Simulation summary

DFT-r2SCAN predicts that Cs2Pd(BrO3)6 (space group R-3) has a crystal density of 4.07 g/cm3, a signed distance to the hull of all other phases (positive above) of 264 meV atom⁻¹ and a crystal binding energy relative to isolated atoms of 2.54 eV/atom.
DFT-r2SCAN predicts that tetragonal chromium monoboride (space group I4_1/amd, no. 141) has a shear modulus G of 244 GPa and an elastic modulus (E) of 562 GPa.
r²SCAN+rVV10 predicts that LiSc3Te4 (space group I4/mmm) has a formation energy per atom of -1.34 eV/atom.
the study of a defect in DD-RSH-CAM (with r²SCAN+rVV10's lattice and size correction) gives gallium at the germanium position (Ga_Ge) in GeSeCl2 (space group Pnna, no. 52) a donor level below the CBM (DD-RSH-CAM) of 3.45 eV, a DD-RSH-CAM acceptor ionisation energy of the defect, measured from the valence band edge of 1.77 eV and a DD-RSH-CAM depth of the defect's deepest level from the nearer band edge of 1.77 eV.